Computed values

SrMg2AuGa [I4mm], (100) surface, 8.9 Å film by DFT (PBEsol) → E_surf 0.9 J/m2
W4Mo4Cr [Fmmm], (010) face, 9.3 Å thin film by DFT (PBEsol) → E_surf 3.5 J/m2
VCo2Si3 [R3m], (11-20) surface, 7.5 Å film by HISS (remark: doubtful: it includes the strain energy of another functional's geometry) → E_surf 2.4 J/m2
CrNi2 [I4/mmm], (001) surface, 21.3 Å film by r2SCAN+rVV10 (remark: doubtful: it includes the strain energy of another functional's geometry) → E_surf 2.8 J/m2
LaIr2B2C [I4/mmm], (100) face, 9.6 Å thin film by r2SCAN meta-GGA → E_surf 2.1 J/m2
In2Te [C2/m], (001) face, 12.6 Å thin film by MACE-MPA-0 (machine-learned potential) (remark: doubtful) → E_surf 0.1 J/m2
TiFeCuAl [F-43m], (110) surface, 12.4 Å film by HSE06 hybrid DFT (remark: doubtful: it includes the strain energy of another functional's geometry) → E_surf 2.1 J/m2
CrRhAs [P-62m], (10-10) surface, 11.1 Å film by r2SCAN meta-GGA (remark: not the ground state) → E_surf 1.5 J/m2
YTiNbIr2 [I-4m2], (100) surface, 6.5 Å film by MS-PBEl (remark: doubtful: it includes the strain energy of another functional's geometry) → E_surf 2.0 J/m2
Cd2HgZn2S5 [Cm], (010) surface, 7.9 Å film by DFT-LDA (remark: doubtful: it includes the strain energy of another functional's geometry) → E_surf 0.5 J/m2
NiTi [P21/m], (100) face, 5.6 Å thin film by DFT (PBEsol) → E_surf 2.3 J/m2
CaLa2P [R-3m], (11-20) face, 8.0 Å thin film by r2SCAN+SOC → E_surf 0.8 J/m2
Sc5S2 [C2/c], (110) face, 11.0 Å thin film by HSE06 hybrid DFT (remark: doubtful: it includes the strain energy of another functional's geometry) → E_surf 1.4 J/m2
Cs2PoAt6 [Fm-3m], (111) surface, 6.9 Å film by DFT (PBEsol) → E_surf 0.1 J/m2
FePdP [P4/nmm], (100) face, 7.2 Å thin film by DFT (PBEsol) → E_surf 1.9 J/m2
SrTl3 [Pm-3m], (111) face, 16.9 Å thin film by HSE06 hybrid DFT (remark: doubtful: it includes the strain energy of another functional's geometry) → E_surf 0.4 J/m2